Calculated properties

Compound	Space group	Theory	ΔEf [eV per atom]
MnCo2Ga3	P4/mmm	PET-OMat-S (machine-learned potential)	-0.22
Ag₃BiS₄	#121	DFT-PBEsol	-0.05
ordered Cd₀.₇₅Zn₀.₂₅Se	#160	r2SCAN+rVV10	-0.73
CrPd2Ni3P3	Amm2	DFT-r2SCAN	-0.52